Calculated properties

Compound, Symmetry, Method, Formation energy [eV/atom]
monoclinic La₄O₂₂Si₄Ti₅, C2/m, DFT (r2SCAN), -3.39